When O4Tl3V in Imm2 is calculated with HSE06, the calculated minimum vertical band gap is 3.815 eV.
We ran PBEsol+DMFT on F6FePt in R-3 and found that its calculated E_g is 1.22 eV.
We ran TM on Ag2Hf3Pd in P4/mmm and found that its enthalpy of formation is -0.11 eV per atom.
When ScInN2 in C2/m is calculated with r²SCAN, the enthalpy of formation is -1.02 eV per atom.
We ran r²SCAN on YAlO3 in Imma (-3% uniaxial strain along [100], other dimensions held) and found that its elastic strain energy is 12.22 meV per atom and its stress along the uniaxial loading direction (positive for tension) is -13.36 GPa.
When Al6AsNP4 in P3m1 is calculated with GFN1-xTB (tight binding), the lowest optical phonon frequency at Γ (imaginary shown as negative) is 40.36 cm⁻¹.
When GeSiW in Cmmm is calculated with r2SCAN+SOC, the enthalpy of formation is -0.04 eV per atom.
We ran HSE06 on CdO6STi in P312 (remark: without LO-TO splitting) and found that its highest phonon wavenumber at q = 0 (without LO–TO splitting) is 791 cm⁻¹.